First-principles data

Compound  Symmetry  Functional  Average distance d_avg from Co to the 8 nearest atoms [Å]
GdCo2IrPt2  Imma, No. 74  GGA-PBEsol  2.554